Computed values

The Cu interstitial (Cuᵢ) in α-GeTe was studied in HSE06 hybrid DFT, where its shortest Cu–Ge separation, defect charge +1 equals 2.40 Å.